We ran LAK on r2SCAN geometries on an O atom (neighbours Zn at 1.85 Å (which has 3 O), Zn at 1.97 Å (5 O), In at 2.09 Å (5 O); 2.97 Å from the defect) at an O vacancy (charge +2; the missing O was bonded to 2 In, 1 Ga and 1 Zn; nearest metals Zn at 2.5 Å, In at 2.5 Å, Ga at 2.7 Å, In at 2.8 Å and Zn at 3.1 Å) in amorphous InGaZnO4 (remark: such values missed their lab check; a learned potential made the glass) and found that its C_Q (e²qQ/h) of ¹⁷O is 3.72 MHz and its quadrupolar asymmetry parameter ηQ is 0.87.